Simulation summary

Q: What does r2SCAN give for hexagonal Th₈PaNi₁₈Ir₂₇ (P6/mmm)?
A: The E_f is -0.5 eV/atom.